{"formula": "Cu(100) (clean surface)", "case": "surface Cu atom (bonded to 8 Cu, and to O of the adsorbate; 0.1 Å above the adsorbate-free surface's top heavy atom; one of 4 alike) beside reacted N2O (split into N2 (on Cu) and O (on Cu)), areal coverage of 0.99 per square nanometer", "xc": "RPBE ΔSCF on r2SCAN+rVV10 geometries", "remark": "other products may be lower", "core-level Cu 2p3/2 binding energy (from the Fermi level, calibrated to one measured line) [eV]": 932.36, "core-level Cu 2p3/2 binding-energy shift (relative to the substrate's own line) [eV]": -0.45}
{"formula": "bare (111) face of Cu₂O", "case": "surface Cu atom (bonded to H and O; 0.9 Å below the adsorbate-free surface's top heavy atom) beside reacted SiH2(NEt2)2 (split into C8H21N2Si (on Cu and O) and H (on Cu)), areal coverage of 0.81 per square nanometer", "xc": "HSE06 ΔSCF on r2SCAN+rVV10 geometries", "remark": "its lab check passed, but had no case like this; another termination may be more stable; the surface is metastable, as it has a lower form; includes a rearrangement of the slab; its calibration, in a metal, may not carry over; other products may be lower; less sure for a transition metal in a compound", "core-level Cu 2p3/2 binding energy (from the vacuum level of the adsorbate-free surface, calibrated to one measured line) [eV]": 938.02}